Calculations on Mn2CrSi (space group P4/mmm, #123) with WC yield a D(E) averaged from about 0.2 eV below to about 0.2 eV above EF of 0.690 states/eV per atom and a ⟨vF⟩ of 2.614 10⁵ m/s.
Calculations on I incorporated on the Te sublattice (I(Te)) (site 2 of 3) in Pt4S2Se3Te3 (space group Pm, #6) (16.7% I substitution) with optB86b-vdW yield a D(E) averaged from about 0.4 eV below to about 0.4 eV above EF of 0.345 states/eV per atom.
Calculations on Ti substituting for Nb in NbPd3Zn2 (space group P4/mmm) (1 in 4) with GGA-PBEsol yield a substitution energy E_sub of -0.40 eV.
Calculations on AgLiSr2Te2F2 (space group P-4m2, #115) with GGA-PBEsol yield an energy of mixing ΔE_mix (reference states: SrLiTeF and SrAgTeF, both in space group P4/nmm) of -9.087 meV per atom.